[DFT (r2SCAN)] amorphous InGaZnO4, In atom (with a share of the trapped electrons; neighbours O at 2.15, 2.20, 2.35 and 2.37 Å; nearest metal Zn at 2.88 Å; 1.84 Å from the defect) at an O vacancy (charge 0; the missing O was bonded to 2 In and 1 Zn; nearest metals Zn at 1.7 Å, In at 1.8 Å, In at 2.2 Å, Zn at 2.7 Å and Zn at 3.1 Å) (remark: not checked against measurements; a learned potential made the glass; with the core hole its sign may differ): ΔEB(In 1s, initial state) with respect to the pristine-film In average = 0.55 eV, initial-state contribution to the In 1s binding energy shift, referenced to the same atom with no defect present = 0.25 eV